At the r2SCAN+rVV10 level, CH<sub>4</sub>N<sub>5</sub>Cl (space group Cc) shows a second-order elastic constant C<sub>11</sub> of 22.7 GPa, a second-order elastic constant C<sub>12</sub> of 13.5 GPa, a second-order elastic constant C<sub>13</sub> of 16.0 GPa, a second-order elastic constant C<sub>22</sub> of 29.9 GPa, a second-order elastic constant C<sub>23</sub> of 15.5 GPa and a second-order elastic constant C<sub>33</sub> of 29.1 GPa.